{"formula": "Ti₇V₆N₁₂", "sg": "R3̄", "xc": "DFT-r2SCAN", "bulk elastic modulus [GPa]": 226}
{"formula": "MgCrC", "sg": "Pbcm", "xc": "DFT-r2SCAN", "total magnetic moment per atom [μ_B/atom]": 0.00}
{"formula": "V9Cr3Ni4", "sg": "P-42m", "xc": "DFT-r2SCAN", "ρ [g cm⁻³]": 7.10, "energy relative to competing phases [meV atom⁻¹]": 37, "cohesive energy of the solid [eV atom⁻¹]": 4.55, "density of states at the Fermi level [per eV per atom]": 0.86}
{"formula": "Ag₄(SeO₃)Se", "sg": "P2₁3", "case": "treated as non-magnetic", "xc": "DFT-HSE06", "computed band gap [eV]": 1.24}